Simulation summary

The reaction O-H* + GaMe3 → O-GaMe2* + CH4 (GaMe3 = trimethylgallium) at a full inhibitor layer of butanethiol (bound by BuSH + OH* → C4H9S* + H2O; 3.3 per nm²) on amorphous HfO2 with 6.7 OH per nm² (1.19 nm² cell) was studied in HSE06-D3(BJ)//r2SCAN+rVV10 (remark: not checked against measurements; one patch of a glass that a learned potential made), where its transition-state energy (relative to the separated reactants) equals 0.19 eV, its activation barrier (from the adsorbed state) equals 1.23 eV, its shift of the transition-state energy by the inhibitor (inhibited less uninhibited surface, each at its best site) equals 0.78 eV, its reaction energy (from the separated reactants to the adsorbed products) equals -1.03 eV and its reaction energy (from the separated reactants to the separated products) equals -0.80 eV.

Within transition-state theory on rev-vdW-DF2//r2SCAN+rVV10, tris(tert-butoxy)(hydroxy)silane adsorbed on a full inhibitor layer of aniline (bound by aniline → C6H6N* + ½ H2; 2.7 per nm²), less one molecule per cell, on pristine W(110) (in-plane cell area 1.48 nm²) (remark: not checked against measurements; with estimated vibrations) is found to have a Arrhenius activation energy of molecular desorption (250 °C) of 1.22 eV, a log10 of the rate constant of molecular desorption in s⁻¹ (150 °C) of 5.1, a log10 of the rate constant of molecular desorption in s⁻¹ (250 °C) of 7.9 and a log10 of the rate constant of molecular desorption in s⁻¹ (350 °C) of 9.7.

The reaction C5H7N2* + H2 → IMe + H* at a full inhibitor layer of 1,3-dimethylimidazol-2-ylidene (bound by IMe → C5H7N2* + ½ H2; 3.8 per nm²) on pristine Ru(0001) (1.57 nm² periodic slab, gas held at 10 Pa) was studied in transition-state theory on optB88-vdW//r2SCAN+rVV10 (remark: r2SCAN+rVV10 missed its lab check on layers' densities and losses), where its Arrhenius activation energy of desorption of the gaseous product (250 °C) equals 1.52 eV and its log10 of the rate constant of desorption of the gaseous product in s⁻¹ (250 °C) equals 4.9.

The reaction O-H* + CCTBA → O-Co2(CO)6(C6H10·H)* (CCTBA = dicobalt hexacarbonyl tert-butylacetylene) at a full inhibitor layer of (dimethylamino)trimethylsilane (bound by SiMe3(NMe2) + H* → SiC3H9* + C2H7N; 2.8 per nm²), less one molecule per cell, on a-SiO₂ (4.1 OH/nm²) (in-plane cell area 1.45 nm²) was studied in r2SCAN+rVV10 (remark: not checked against measurements; one patch of a glass that a learned potential made; the slab has a lower form), where its reaction energy (from the separated reactants to the adsorbed products) equals 1.02 eV.

Within transition-state theory on r2SCAN+rVV10, the reaction Ru(tmm)(CO)3 → Ru(tmm)(CO)2* + CO* (Ru(tmm)(CO)3 = tricarbonyl(trimethylenemethane)ruthenium) at a full inhibitor layer of aniline (bound by aniline → C6H6N* + ½ H2; 5.4 per nm²), less one molecule per cell, on bare Cu(111) (1.48 nm² cell, gas at 10 Pa) (remark: not checked against measurements; a surface atom is drawn up, over an unknown barrier; from a constrained structure, not a true saddle; the final products' energy is unknown; with estimated vibrations) is found to have a log10 of the net rate per site in s⁻¹, ignoring competing reactions (150 °C) of -36.3, a log10 of the net rate per site in s⁻¹, ignoring competing reactions (250 °C) of -29.6 and a log10 of the net rate per site in s⁻¹, ignoring competing reactions (350 °C) of -25.0.

The reaction O-[C5H13O2Si]* + MoCl5 → O-MoCl4* + [C5H13O2Si]Cl at a full inhibitor layer of trimethoxy(propyl)silane (bound by Si(nPr)(OMe)3 + H* → SiC5H13O2* + CH4O; 1.6 per nm²) on a-Ta₂O₅ (4.7 OH/nm²) (in-plane cell area 1.27 nm²) was studied in r2SCAN+rVV10 (remark: not checked against measurements; an unconfirmed saddle; one patch of a glass that a learned potential made; the slab has a lower form), where its transition-state energy (relative to the separated reactants) equals 0.51 eV and its activation barrier (from the adsorbed state) equals 1.69 eV.

Within transition-state theory on HSE06-D3(BJ)//r2SCAN+rVV10, HfCl4 adsorbed on a full inhibitor layer of (3-aminopropyl)triethoxysilane (bound by APTES → SiC9H22NO3* + H*; 1.7 per nm²), less one molecule per cell, on amorphous Si₃N₄ with surface densities of 4.3 NH₂ and 4.3 NH per nm² (1.16 nm² periodic slab, gas held at 10 Pa) (remark: not checked against measurements; one patch of a glass that a learned potential made; the slab has a lower form; with estimated vibrations) is found to have a log10 of the equilibrium fractional coverage by the intact molecule, ignoring reactions (250 °C) of 0.0.

Within r2SCAN+rVV10, MoO2Cl2 adsorbed on a full inhibitor layer of 1,2-ethanedithiol (bound by ethanedithiol → C2H5S2* + ½ H2; 3.4 per nm²), less one molecule per cell, on clean TiN(100) (in-plane cell area 1.78 nm²) (remark: the reference layer relaxed to a lower form) is found to have a shortest distance from the molecule's Mo to an inhibitor's S of 2.55 Å, a shortest distance from the molecule's O to the surface's Ti of 1.92 Å, a height of the precursor's Mo above the undisturbed layer's top heavy atom of -0.8 Å and a net Bader charge of the adsorbed molecule of -1.35 e.

MoCl5 adsorbed on a full inhibitor layer of 1,2-ethanedithiol (bound by ethanedithiol + OH* → C2H5S2* + H2O; 2.7 per nm²) on a-Al₂O₃ (7.2 OH/nm²) (1.11 nm² periodic slab, gas held at 10 Pa) was studied in transition-state theory on r2SCAN+rVV10 (remark: not checked against measurements; one patch of a glass that a learned potential made; the reference layer relaxed to a lower form; the slab has a lower form; with estimated vibrations), where its log10 of the equilibrium fractional coverage by the intact molecule, ignoring reactions (400 °C) equals -4.9.

The reaction Si(OH)(OtBu)3 → Si(OtBu)3* + OH* (Si(OH)(OtBu)3 = tris(tert-butoxy)(hydroxy)silane) at a full inhibitor layer of butanethiol (bound by BuSH → C4H9S* + ½ H2; 5.9 per nm²) on bare Mo(110) (1.54 nm² cell, gas at 10 Pa) was studied in transition-state theory on optB88-vdW//r2SCAN+rVV10 (remark: not checked against measurements; a structure isn't fully relaxed; a surface atom is drawn up, over an unknown barrier; from a constrained structure, not a true saddle; the final products' energy is unknown; with estimated vibrations), where its log10 of the net rate per site in s⁻¹, ignoring competing reactions (150 °C) equals -102.2, its log10 of the net rate per site in s⁻¹, ignoring competing reactions (250 °C) equals -83.4 and its log10 of the net rate per site in s⁻¹, ignoring competing reactions (350 °C) equals -70.5.